When an Au atom dissolved interstitially in amorphous Ru70Ta30 (relaxed from the largest voids, mean over sites) is calculated with r2SCAN meta-GGA (remark: a learned potential made the glass), the net Bader charge on Au in the relaxed resting position is -0.94 e, the Bader volume of Au at rest is 18.4 Å^3, the atomic magnetic moment of Au at a local energy minimum is 0 μB and the shortest Au–X distance (X = any atom), relaxed geometry is 2.61 Å.